Calculated properties

- Rh(111) with no preadsorbed species, band of the Rh-O stretch of O bonded to Mo and Rh (2 modes per cell) at the reacting site before the step MoO2Cl* → MoO2* + Cl* (earlier: MoO2Cl2 dissociates at its bond to Cl), cell area 1.0 nm²: rev-vdW-DF2 (remark: not checked against measurements) infrared intensity (per cell, field normal to the surface) 3.5 km/mol
- α-cristobalite SiO2(101) with 4.9 single silanols per nm², band of the torsion of OH bonded to Si (mixed with the bend of OH bonded to Al; one mode per cell) at the reacting site before the step Al-O-H* + Hf(NMe2)4 → Al-O-Hf(NMe2)3* + HNMe2 (earlier: AlMe3 monomer binds at O-H and loses Me as CH4, then H2O replaces the grafted group's Me with OH, releasing CH4 (twice)), 1.6 nm² cell: DFT (PBEsol) (remark: not checked against measurements) infrared intensity (per cell, field normal to the surface) 45 km/mol
- H-covered (2×2)-In₀.₅Ga₀.₅P(001), band of the symmetric P-H stretch of PH2 bonded to P (one mode per cell) at the reacting site after the step PH3(g) + H* → PH2* + H2(g) (at a surface P atom; with one H on each dimer), cell area 1.3 nm²: DFT (PBEsol) (remark: not checked against measurements; the product may have lower forms) infrared intensity (per cell, field normal to the surface) 5.9 km/mol
- (1̄11) facet of monoclinic HfO₂ hydroxylated to 2.3 terminal and 2.3 bridging OH sites per nm², band of the Ru-O stretch of OH bonded to Hf and Ru (mixed with the bend of OH bonded to Hf and Ru; one mode per cell) at the reacting site after the step O-H* + Ru(EtCp)(dmpd) → O-Ru(EtCp)* + Hdmpd (dmpd = 2,4-dimethylpentadienyl), cell area 1.3 nm²: rev-vdW-DF2 (remark: not checked against measurements; the product may have lower forms; less sure, as it couples to atoms that were held) infrared intensity (per cell, field normal to the surface) 7.4 km/mol
- H/Ge(100)-(2×1) at 1 ML coverage (one H on each dimerized Ge), band of the twist of CH2 bonded to C and N (one mode per cell) at the reacting site after the step Ge-H* + Hf(NEtMe)4 → Ge-NEtMe* + HfH(NEtMe)3, cell area 1.3 nm²: r²SCAN+rVV10 (remark: not checked against measurements; the product may have lower forms) infrared intensity (per cell, field normal to the surface) 0.1 km/mol
- bare buckled-dimer Si(100)-p(2×2) surface, band of the Hf-N stretch of N bonded to two C and Hf (mixed with the symmetric Hf-C stretch of CH bonded to two C and Hf; the lower in wavenumber of 2 such; one mode per cell) at the reacting site after the step HfCp(NMe2)3 → Hf(C5H5)(NMe2)2* + NMe2*, cell area 1.2 nm²: DFT (PBEsol) (remark: not checked against measurements; the product may have lower forms; rough, from few k-points) infrared intensity (per cell, summed over both in-plane directions) 11 km/mol
- Ru(0001) with no preadsorbed species, band of the C-O stretch of CO bonded to Ru (one mode per cell) at the reacting site after the step CoCp(CO)2 → Co(C5H5)(CO)* + CO*, cell area 1.0 nm²: rev-vdW-DF2 (remark: not checked against measurements; the product may have lower forms) infrared intensity (per cell, field normal to the surface) 110 km/mol
- hydroxylated (0001) surface of α-Al₂O₃ at a bridging OH coverage of 15.3 nm⁻², band of the bend of OH bonded to two Al (mixed with the Mo-F stretch of F bonded to Mo; the 4th highest in wavenumber of 4 such; one mode per cell) at the reacting site after the step O-H* + MoF6 → O-MoF5* + HF, cell area 1.4 nm²: rev-vdW-DF2 (remark: not checked against measurements; the product may have lower forms; less sure, as it couples to atoms that were held) infrared intensity (per cell, field normal to the surface) 2.8 km/mol